First-principles data

tungsten carbide (WC) [P-6m2], interstitial bromine (Br_i), another low site, Br takes a site of C and pushes that atom out, Br next to 6 W and 9 C, host C displaced off the lattice sites, 0.07 Å from the nearest ideal C site by r2SCAN+rVV10 on rescaled r2SCAN geometries (remark: not checked against measurements; the small cell strains the interstitial, raising its energy) -> E − E_ref (no ZPE, ref. = most stable site in r2SCAN, with Br adjacent to 6 W + 9 C and host C moved off-lattice) 0.13 eV
Ni2Al3 [P-3m1], interstitial nitrogen (N_i), another low site, N next to 4 Al and 1 Ni, 1.58 Å from the nearest ideal Ni site by PBEsol on rescaled r2SCAN geometries (remark: not checked against measurements; the lowest interstitial has a host atom off its site, which may take a high barrier to reach) -> E − E_min, E_min being r2SCAN's most stable N site (4 Al neighbours, host Ni off its ideal sites), without zero-point correction 0.04 eV
trimolybdenum silicide (Mo3Si) [Pm-3n], interstitial phosphorus (P_i), another low site, P next to 5 Mo and 2 Si, host Mo displaced off the lattice sites, 1.22 Å from the nearest ideal Mo site by r²SCAN (remark: not checked against measurements) -> energy relative to r2SCAN's most stable site (P next to 1 Si and 3 Mo, host Si displaced off the lattice sites), without zero-point energy 0.12 eV
ditantalum nitride (Ta2N) [P-31m], interstitial carbon (C_i), another low site, C takes a site of N and pushes that atom out, C next to 6 Ta, host N displaced off the lattice sites, 0.04 Å from the nearest ideal N site by PBEsol on rescaled r2SCAN geometries (remark: not checked against measurements; the lowest interstitial has a host atom off its site, which may take a high barrier to reach) -> E − E_min, E_min being r2SCAN's most stable C site (6 Ta neighbours, host N off its ideal sites), without zero-point correction 0.07 eV